DFT results

Gd,Si-codoped t-HfO2 (P42/nmc) with 6.25% Gd and 3.12% Si on the cation sublattice and 1.56% of O sites vacant for charge compensation, stress-free, one quasi-random Hf29Gd2SiO63 cell; r2SCAN+rVV10 (remark: the tetragonal cell is distorted, and is tetragonal only on average); effective coordination number of O: 3.2; mean bond length of O: 2.106 Å
polar orthorhombic (Pca21) Hf0.5Zr0.5O2 with Gd on 12.5% of the cation sites and compensating vacancies on 3.12% of the O sites, stress-free, one quasi-random Hf14Zr14Gd4O62 cell; r2SCAN+rVV10; effective coordination number of O: 3.3; mean bond length of O: 2.146 Å
ZrO2, tetragonal, S.G. P42/nmc, cation sites 6.25% Lu and 6.25% Nb, stress-free, one quasi-random Zr28Lu2Nb2O64 cell; r2SCAN+rVV10; effective coordination number of O: 3.2; mean bond length of O: 2.144 Å
ZrO2, tetragonal, S.G. P42/nmc, cation sites 3.12% Lu and 3.12% Ta, stress-free, one quasi-random Zr30LuTaO64 cell; r2SCAN+rVV10; effective coordination number of O: 3.3; mean bond length of O: 2.150 Å